{"formula": "4H-carborundum", "case": "Cl_C-F_i pair, C(k) site, total magnetization 0 μ_B (q = +2) and 1 μ_B (q = +1)", "xc": "r2SCAN + one-dimensional multiphonon theory with HSE06 coupling", "remark": "other routes probably dominate; such values missed their lab check badly, and real capture can be far faster", "direct multiphonon capture cross-section at 300 K (hole capture at charge +1) [cm²]": 2e-24}
{"formula": "bare Si(100), with buckled dimers (p(2×2))", "case": "C atom (in C5H5Mg; bonded to H, 2 C and Mg; one of 5 alike) of the adsorbed product of the step MgCp2 → Mg(C5H5)* + C5H5*, coverage 0.85 per nm²", "xc": "r2SCAN+rVV10", "remark": "the product may have lower forms", "bond length C-H [Å]": 1.08, "bond length C-C [Å]": 1.42, "bond length C-Mg [Å]": 2.33, "height above the adsorbate-free surface's top heavy atom [Å]": 3.3}
{"formula": "surface step CH3NC(CH3)NCH* + O* → CH3NC(CH3)NC* + OH* on the (0001) face of cobalt", "xc": "harmonic transition-state theory on r2SCAN+rVV10//rev-vdW-DF2", "remark": "the same calculation in rev-vdW-DF2 missed its lab check on barriers", "log10 of the forward rate constant in s⁻¹ (200 °C, per site at unit coverages)": 1.3, "log10 of the forward rate constant in s⁻¹ (300 °C, per site at unit coverages)": 3.4, "log10 of the forward rate constant in s⁻¹ (400 °C, per site at unit coverages)": 4.9, "log10 of the backward rate constant in s⁻¹ (300 °C, per site at unit coverages)": 3.1}
{"formula": "a-InGaZnO (In:Ga:Zn = 3:2:1)", "case": "O atom (bonded to 1 In and 2 Ga; to 2 In and 2 Ga without the defect; 2.35 Å from the defect) at an O vacancy (charge +2; the missing O was bonded to 1 In, 1 Ga and 1 Zn; nearest metals Ga at 2.1 Å, Zn at 2.1 Å, In at 2.2 Å, Ga at 3.1 Å and Ga at 3.3 Å)", "xc": "r²SCAN", "remark": "not checked against measurements; a learned potential made the glass; without the cell's charged background, about 0.2 eV higher per unit of positive charge; with the core hole its sign may differ", "initial-state O 1s binding-energy shift (relative to its element's mean in the defect-free film) [eV]": 0.27, "initial-state O 1s binding-energy shift (relative to the same atom without the defect) [eV]": 0.28}
{"formula": "hydroxylated (101) face of α-cristobalite SiO2 with 4.9 OH nm⁻² present as single silanols", "case": "band of the O-H stretch of OH bonded to Si (one mode per cell) at the reacting site after the step Hf-O-H* + ZnEt2 → Hf-O-ZnEt* + C2H6 (earlier: HfCl4 binds at O-H and loses Cl as HCl, then H2O replaces the grafted group's Cl with OH, releasing HCl (three times)), 1.6 nm² per periodic cell", "xc": "r2SCAN+rVV10", "remark": "such values missed their lab check in r2SCAN+rVV10; the product may have lower forms", "harmonic wavenumber [cm-1]": 3812, "anharmonic wavenumber (Morse estimate) [cm-1]": 3626, "harmonic wavenumber with D in place of H [cm-1]": 2776}
{"formula": "monoclinic hafnium(IV) oxide", "sg": "P2_1/c", "case": "Sr_Hf-Ti_Hf pair, charge -1, spin 1/2, about C1 symmetry, nucleus: O with 1 Ti at 1.86 Å, 1 Hf at 2.12 Å, 1 O at 2.12 Å and 1 Sr at 2.50 Å, 2.12 Å from the atom with the most spin", "xc": "HSE", "remark": "this charge is never the stable one", "principal ¹⁷O hyperfine value (smallest in size) [MHz]": 0.03, "principal ¹⁷O hyperfine value (middle in size) [MHz]": 1.68, "principal ¹⁷O hyperfine value (largest in size) [MHz]": -182, "core-polarization part of the isotropic ¹⁷O hyperfine coupling [MHz]": 53.3}
{"formula": "tungsten hemicarbide", "sg": "P-31m", "case": "O_i, p(O2) = 1 bar, compound formation neglected", "xc": "r²SCAN", "remark": "not checked against measurements; beyond the dilute limit, so only a formal value", "log10 of the solubility in O atoms per host atom (100 °C)": 1.3, "log10 of the solubility in O atoms per host atom (400 °C)": -1.5}
{"formula": "Mg at the (11-24)[1-100] symmetric tilt grain boundary in hcp Ru", "case": "number of solute atoms per unit GB area = 1.55 nm⁻²", "xc": "r²SCAN", "remark": "this method missed its lab check", "segregation energy from its most stable site in bulk Ru (negative if bound) (most stable site) [eV]": -1.04}
{"formula": "bare Ir(111) surface", "case": "band of the C-C stretch of CH bonded to two C and Pt (mixed with the bend of CH bonded to two C and Pt; bend of CH bonded to two C, Ir and Pt; the highest in wavenumber of 3 such; one mode per cell) at the reacting site after the step Pt(MeCp)Me3 → C9H15Pt* + H* (Pt(MeCp)Me3 dissociates at a C-H bond of the ring's methyl), 1.0 nm² per periodic cell", "xc": "GGA-PBEsol", "remark": "the product may have lower forms", "mean length of the stretching bonds [Å]": 1.416}
{"formula": "single Ru adatom on single-layer WS2 with its in-plane lattice constant expanded by 1.5% in both directions", "xc": "r2SCAN+rVV10", "remark": "this method missed its lab check on metal adatoms", "adsorption energy from the free atom (negative if bound) [eV]": -2.602}
{"formula": "gaseous Lu(OH)", "case": "name: hydroxolutetium", "xc": "G0W0@ωB97X-D3(BJ)//ωB97X-D3(BJ)", "remark": "not checked against measurements", "binding energy of occupied level 1 (counted from the highest, with levels of like energy grouped) [eV]": 6.5, "binding energy of occupied level 2 (counted from the highest, with levels of like energy grouped) [eV]": 11.7, "binding energy of occupied level 3 (counted from the highest, with levels of like energy grouped) [eV]": 15.9, "binding energy of occupied level 4 (counted from the highest, with levels of like energy grouped) [eV]": 16.8, "binding energy of occupied level 5 (counted from the highest, with levels of like energy grouped) [eV]": 17.0, "binding energy of occupied level 6 (counted from the highest, with levels of like energy grouped) [eV]": 29.5}
{"formula": "aqueous cleavage of the Si-N bond of Si(SiH3)2(NH2)-NHSiH3 (a cluster model of silicon-rich nitride) by water (helped by H3PO4)", "case": "plus 3 explicit H2O, etchant conc. 1 M, proceeding associatively", "xc": "r2SCAN-D4/SMD//B3LYP-D4", "remark": "this method missed its lab check; probably overstates the barrier, as another protonated group would leave first; ωB97M-V's Si-N barriers are far below those from measured etch rates", "Gibbs energy barrier at 25 °C (largest rise from the reactants or any minimum reached first) [kJ/mol]": 39.2, "log10 of the Eyring rate per bond in s⁻¹ (25 °C, 1 mol/L of etchant)": 5.9}
{"formula": "Sn diffusion along the coincidence interface of Cu(111) with C-terminated 3C-SiC(-1-1-1)", "case": "13:9 supercell match, relative rotation 13.9°, with the strain (-1.4% and -1.4%) applied to SiC", "xc": "r²SCAN", "remark": "this method missed its lab check; an idealized interface", "energy of the substitutional Sn above the most stable state of Sn there [eV]": 0.00, "energy of the pair of substitutional Sn and a vacancy on Cu sites above the most stable state of Sn there [eV]": 0.32}
{"formula": "IGZO", "sg": "R3m", "case": "Br_O, ordered crystal model, O site in a 1 Ga/3 Zn coordination shell, defect charge q = +1, N_def = 1×10^20 cm^-3, phonon-electron scattering omitted", "xc": "PBEsol (partly with r2SCAN force constants) + T-matrix and Boltzmann transport", "remark": "the same calculation in r2SCAN missed its lab check on dopants that give free carriers; the defect's scattering is probably a little low; the real, disordered material conducts heat much less well", "lattice thermal conductivity at 300 K (perpendicular to c) [W/(m K)]": 19.3, "lattice thermal conductivity at 300 K (along c) [W/(m K)]": 14.0}
{"formula": "intermediate in the aqueous cleavage of the Si-Si bond of SiF3-SiH2SiH3 (a cluster model of silicon) by water", "case": "3 further explicit waters, in pure water, associative path; at this point: adduct", "xc": "ωB97M-V/SMD//B3LYP-D4", "Si-Si Wiberg bond order (bond to the leaving group)": 0.88, "intrinsic atomic orbital charge on the central Si [e]": 1.67, "intrinsic atomic orbital charge on the leaving Si [e]": 0.09, "Si-O Wiberg bond order (new bond)": 0.66}
{"formula": "an adatom of Cl on free-standing monolayer BiOCl", "xc": "rev-vdW-DF2", "remark": "such values missed their lab check", "transition level above valence band (0/-1) [eV]": 0.97, "transition level below conduction band (0/-1) [eV]": 1.78, "transition level relative to the vacuum level (0/-1) [eV]": -6.69}
{"formula": "β-Ga2O3", "sg": "C2/m", "case": "Li on Ga's site next to S on O's site, charge -1, spin 1/2, on the Ga site with 4 O at a mean 1.84 Å and the O site with 3 Ga at a mean 1.91 Å, about Cs symmetry, nucleus: Ga with 4 O at 1.83 to 1.87 Å, 3.29 Å from the atom with the most spin, mean of 2 alike", "xc": "r2SCAN on HSE06 geometries", "remark": "this charge is never the stable one; the isotropic part lacks core polarization; in a test radical the isotropic part was over 25% off the all-electron value", "isotropic ⁶⁹Ga hyperfine coupling a [MHz]": -11.8, "axial ⁶⁹Ga hyperfine coupling b (A∥ = a + 2b) [MHz]": 0.26}
{"formula": "interstitial fluorine in amorphous gallium zinc oxide (Ga:Zn = 5:1)", "case": "site where it relaxes to a fluoride ion in the -1 charge state, F coordinated to Ga (1.96 Å) and Zn (2.23 Å), Fermi level at the CBM, relative to ½F2", "xc": "HSE", "remark": "a learned potential made the glass; not checked against measurements; one site in one model", "formation energy (charge -1) [eV]": -3.76}
{"formula": "Ga7AlAs8", "sg": "F-43m", "case": "H_i, ordered alloy", "xc": "DD-RSH-CAM", "remark": "a lower state may be missing; this method missed its lab check", "highest stable charge [e]": 1, "lowest stable charge [e]": -1}
{"formula": "amorphous In-Ga-Zn oxide (In:Ga:Zn = 1:3:2)", "case": "Zn atom (bonded to 4 O; 3.38 Å from the defect) at interstitial H (charge -1; as a hydroxyl; nearest metals Ga at 2.4 Å, Ga at 2.7 Å, Ga at 2.7 Å, In at 2.7 Å and In at 2.8 Å)", "xc": "HSE06 on r2SCAN geometries", "remark": "such values missed their lab check; a learned potential made the glass; metals trap two of the electrons, and in HSE06 such forms are almost never as stable as charge +1; the sign means little, as η is near 1", "quadrupole coupling C_Q of ⁶⁷Zn [MHz]": -17.8}
{"formula": "MoO2(acac)2* → MoO(acac)2* + O* on Mo(110) with 24.0 B/nm² preadsorbed", "case": "1.75 nm² cell, acac: acetylacetonate", "xc": "rev-vdW-DF2", "remark": "this method missed its lab check on clean surfaces' barriers; the barrier may be too high, as the path starts above the reactants' lowest state; the search may have missed a lower arrangement of the layer", "energy of the transition state relative to the gas-phase reactant [eV]": -1.57}
{"formula": "the aqueous cleavage of the Mo-O bond of MoO2(OH)-OMoO2OH (a cluster model of MoO3) by HF", "case": "3 further explicit waters, etchant at 1 mol/L, a path on which the metal first binds the new group", "xc": "ωB97M-V/SMD//B3LYP-D4", "remark": "this method missed its lab check; the change with temperature is unreliable; the metal has fewer neighbors than in many solids, so may react far more easily than its film; the metal may hold too few waters; ωB97M-V's barriers on metals are below measured ones; forms with a further bridge, which can be much lower, were left out", "Gibbs energy barrier at 80 °C (largest rise from the reactants or any minimum reached first) [kJ/mol]": 41.2, "log10 of the Eyring rate per bond in s⁻¹ (80 °C, 1 mol/L of etchant)": 6.8}
{"formula": "RuSi", "sg": "Pm-3m", "case": "dissolved Fe, rich limits set by the pure elements or spontaneous vacancies, ignoring other compounds", "xc": "r²SCAN", "remark": "this method missed its lab check; this route is in doubt", "equilibrium activation energy of diffusion by Ru vacancies, from its most stable site (Ru-rich) [eV]": 4.83, "equilibrium activation energy of diffusion by Ru vacancies, from its most stable site (Si-rich) [eV]": 4.56}
{"formula": "adsorbate-free MgO(100)", "case": "ligand transfer O* + BBr3 → O-BBr2* + Br*, which hands Br to a top Mg atom (originally bonded to 5 O), 1.41 nm² slab cell", "xc": "r2SCAN+rVV10", "remark": "the ligand ends on another atom", "zero-point correction to the reaction energy (from the separated reactants to the product) [eV]": 0.05}